First-principles data

| Compound | Space group | Case | Method | Remark | Result |
|---|---|---|---|---|---|
| Ni7Sn | Fm-3m | neutral Ni vacancy (next to 12 Ni), 32-atom cell | PBEsol+DMFT | - | maximum PM-phase persistent d-shell moment 0.320 μB; max. instantaneous d moment 1.048 μB |
| FeB | Cmcm | - | PBEsol+DMFT | - | maximum PM-phase persistent d-shell moment 0.791 μB; max. instantaneous d moment 1.838 μB |
| VCuZn6 | P4/mmm | neutral V vacancy, 32-atom cell | PBEsol+DMFT | - | maximum PM-phase persistent d-shell moment 1.560 μB; max. instantaneous d moment 2.510 μB |
| Zr3VN4 | R-3m | Co on the vanadium site, 1 in 4 | PBEsol+DMFT | - | maximum PM-phase persistent d-shell moment 1.927 μB; max. instantaneous d moment 2.409 μB |
| K3Mn2O8 | R-3m | neutral O vacancy (2-fold site), 26-atom cell | PBEsol+DMFT | - | maximum PM-phase persistent d-shell moment 2.756 μB; max. instantaneous d moment 3.027 μB |
| Fe3Co4 | - | (001) slab, about 10 Å thick ({100} on the underlying cubic axes) | PBEsol+DMFT | - | maximum PM-phase persistent d-shell moment 2.266 μB; max. instantaneous d moment 2.586 μB |
| YCuMnGe2 | I-4m2 | neutral Ge-on-Mn antisite, 25-atom cell | PBEsol+DMFT | - | maximum PM-phase persistent d-shell moment 2.943 μB; max. instantaneous d moment 3.222 μB |
| WCo2Al | P4/mmm | - | PBEsol+DMFT | - | maximum PM-phase persistent d-shell moment 0.153 μB; max. instantaneous d moment 1.391 μB; QP mass enhancement 1.335 |
| TiCrMnAl | F-43m | - | PBEsol+DMFT | - | maximum PM-phase persistent d-shell moment 2.318 μB; max. instantaneous d moment 2.913 μB |
| Lu2Si2O7 | C2/m | Nb substituting for Si, 1 in 6 | PBEsol+DMFT | - | maximum PM-phase persistent d-shell moment 0.898 μB; max. instantaneous d moment 1.515 μB |
| Mn2Pt9Sn | P4/mmm | neutral Sn-on-Mn antisite, 24-atom cell | PBEsol+DMFT | - | maximum PM-phase persistent d-shell moment 4.074 μB; max. instantaneous d moment 4.163 μB |
| Mn3Pt12Ga | P4/mmm | - | PBEsol+DMFT | - | maximum PM-phase persistent d-shell moment 3.881 μB; max. instantaneous d moment 3.996 μB |
| Cr8BC3 | C2 | - | PBEsol+DMFT | - | maximum PM-phase persistent d-shell moment 0.182 μB; max. instantaneous d moment 1.902 μB; QP mass enhancement 1.241 |
| CrPd5P | P4/mmm | Se on the P site, 1 in 4 | PBEsol+DMFT | - | maximum PM-phase persistent d-shell moment 4.263 μB; max. instantaneous d moment 4.364 μB |
| TiNbW2N4 | Amm2 | neutral N interstitial, 24-atom cell | PBEsol+DMFT | - | maximum PM-phase persistent d-shell moment 0.054 μB; max. instantaneous d moment 1.593 μB |
| CaMnF5 | C2/c | Cd substituting for Ca, 1 in 4 | PBEsol+DMFT | not the ground state | maximum PM-phase persistent d-shell moment 3.919 μB; max. instantaneous d moment 3.967 μB |
| Cu2Sb-type MnAlGe | P4/nmm | - | PBEsol+DMFT | - | maximum PM-phase persistent d-shell moment 1.797 μB; max. instantaneous d moment 2.484 μB |
| Fe5PtPdNi3 | P4mm | (110) surface, 3.7 Å film | PBEsol+DMFT | - | maximum PM-phase persistent d-shell moment 2.867 μB; max. instantaneous d moment 2.987 μB |
| Mn6Rh5Pd | Cmmm | - | PBEsol+DMFT | - | maximum PM-phase persistent d-shell moment 3.807 μB; max. instantaneous d moment 3.930 μB |
| Co3Ag2Cu3 | Cm | neutral Cu vacancy (next to 3 Ag, 5 Co and 4 Cu), 24-atom cell | PBEsol+DMFT | - | maximum PM-phase persistent d-shell moment 1.766 μB; max. instantaneous d moment 1.905 μB |
| Ba3Nb2TiO9 | P-3m1 | - | PBEsol+DMFT | - | maximum PM-phase persistent d-shell moment 0.199 μB; max. instantaneous d moment 1.458 μB; QP mass enhancement 1.247 |
| RuAl6 | Cmcm | Mg on the Ru site, 1 in 4 | PBEsol+DMFT | - | maximum PM-phase persistent d-shell moment 0.063 μB; max. instantaneous d moment 1.366 μB |
| RuCuO4 | P21/c | (010) surface, 8.7 Å film | PBEsol+DMFT | - | maximum PM-phase persistent d-shell moment 0.420 μB; max. instantaneous d moment 1.752 μB; QP mass enhancement 1.476 |
| CrZn8 | I4/mmm | - | PBEsol+DMFT | - | maximum PM-phase persistent d-shell moment 3.284 μB; max. instantaneous d moment 3.519 μB |
| Sr2FeTaO6 | P21/c | (010) surface, 8.4 Å film | PBEsol+DMFT | not the ground state | maximum PM-phase persistent d-shell moment 4.710 μB; max. instantaneous d moment 4.738 μB |
| MnCo2Al | Fm-3m | Ni on the Co site, 6.25% Ni | PBEsol+DMFT | - | maximum PM-phase persistent d-shell moment 3.239 μB; max. instantaneous d moment 3.460 μB |
| TaCo2B4 | Immm | - | PBEsol+DMFT | - | maximum PM-phase persistent d-shell moment 0.069 μB; max. instantaneous d moment 1.417 μB; QP mass enhancement 1.230 |
| B2 TiRu | Pm-3m | Mn substituting for Ti, 12.5% Mn | PBEsol+DMFT | - | maximum PM-phase persistent d-shell moment 3.849 μB; max. instantaneous d moment 3.983 μB |
| V4SbSe8 | F-43m | (001) surface, 10.2 Å film | PBEsol+DMFT | - | maximum PM-phase persistent d-shell moment 2.280 μB; max. instantaneous d moment 2.660 μB |
| Pt6PdNi | P4/mmm | neutral Pt vacancy (next to 4 Ni and 8 Pt), 32-atom cell | PBEsol+DMFT | - | maximum PM-phase persistent d-shell moment 0.548 μB; max. instantaneous d moment 1.064 μB |
| NiCuTe | P4/nmm | (001) surface, 17.3 Å film | PBEsol+DMFT | - | maximum PM-phase persistent d-shell moment 0.097 μB; max. instantaneous d moment 0.941 μB; QP mass enhancement 1.288 |
| VPt3 | Pm-3m | - | PBEsol+DMFT | - | maximum PM-phase persistent d-shell moment 1.349 μB; max. instantaneous d moment 2.217 μB |